Computed values

Within r2SCAN meta-GGA, InGa2Al3As6 (R3, #146) is found to have a length of lattice vector a of 7.016 angstrom and a c-axis lattice parameter of 19.99 angstrom.

Within r2SCAN meta-GGA, Ti2RuAl3 (P63/mmc) is found to have a length of lattice vector a of 5.109 angstrom and a c-axis lattice parameter of 8.180 angstrom.